Computed values

a (100)-oriented tetragonal CaPd2InGa surface in P4/nmm (8.7 Å slab) was studied in HSEsol (remark: doubtful: it includes the strain energy of another functional's geometry), where its surface energy per unit area equals 1.03 J/m^2.

Within rVV10, triclinic HMnCl3 in P-1 (remark: not the ground state) is found to have a largest local magnetic moment (spin contribution) of 4.447 Bohr magnetons.

Within PBEsol, LaYBi in P4/nmm is found to have an average DOS within approximately ±0.4 eV of the Fermi level of 1.108 states/eV per atom, a Voigt–Reuss–Hill shear modulus of 29.51 GPa, a VRH-averaged elastic modulus E of 75.37 GPa, a second-order elastic constant C11 of 87.92 GPa, a second-order elastic constant C12 of 50.15 GPa and a second-order elastic constant C13 of 27.80 GPa.

Within HSE06, rhombohedral NaNiAsO4 in R-3 is found to have a calculated largest E_g near the Fermi energy of 4.530 eV, a calculated ε(lowest unoccupied) − ε(highest occupied) of 4.530 eV and a largest local magnetic moment (spin contribution) of 1.754 Bohr magnetons.

Within rev-vdW-DF2, a (11-20)-oriented trigonal HfZrSbAs surface in P-3m1 (7.7 Å slab) is found to have an E_vac − E_F of 4.27 eV.

Ca on the Sr site in rhombohedral SrIn2SnO6 in R3 (substituted fraction x = 1/4) was studied in HSE06 (remark: doubtful: it includes the strain energy of another functional's geometry), where its energy of substitution equals -0.35 eV.

The (101) surface of NbSiSb in P4/nmm (9.9 Å film) was studied in HISS (remark: doubtful: it includes the strain energy of another functional's geometry), where its surface energy per unit area equals 1.91 J/m^2.

wurtzite BeO in P63mc was studied in r2SCAN0, where its calculated largest E_g near the Fermi energy equals 10.90 eV and its calculated ε(lowest unoccupied) − ε(highest occupied) equals 10.90 eV. As measured, it has a band gap of 10.63 eV (wurtzite, 77 K, direct).

Within HSE06, a neutral W-on-Mo antisite (site 1 of 2) in WMoS2Te2 in Pm (24-atom cell, from the pure elements) (remark: doubtful: it includes the strain energy of another functional's geometry) is found to have a formation enthalpy of 0.45 eV.

tetragonal FePd2Cu in P4/mmm was studied in PBEsol+DMFT, where its largest local d moment surviving at long times in the paramagnet equals 2.820 Bohr magnetons and its largest instantaneous d-shell moment m_inst equals 2.952 Bohr magnetons.

The (101) surface of Ta5Mo4Pt in P4/mmm (9.5 Å film) was studied in HSE06 (remark: doubtful: it includes the strain energy of another functional's geometry), where its surface energy per unit area equals 3.26 J/m^2.

Within PBEsol, a (11-20)-oriented B8 magnesium telluride surface (10.5 Å slab) is found to have a surface energy per unit area of 0.52 J/m^2.

Within r2SCAN, orthorhombic Hf2ZrFe6Al3 in Immm (remark: doubtful) is found to have a ΔE_f of -0.15 eV per atom.

Li on the Mg site in cubic Mg2AuAg in Fm-3m (substituted fraction x = 1/16) was studied in PBEsol, where its average DOS within approximately ±0.4 eV of the Fermi level equals 0.270 states/eV per atom.

orthorhombic Fr2TlTaO4 in Imm2 was studied in DD-RSH-CAM, where its calculated largest E_g near the Fermi energy equals 6.229 eV and its calculated ε(lowest unoccupied) − ε(highest occupied) equals 6.229 eV.

a (100)-oriented tetragonal AuCu3 surface in I4/mmm (7.4 Å slab) was studied in PBEsol (remark: doubtful), where its average DOS within approximately ±0.2 eV of the Fermi level equals 0.324 states/eV per atom.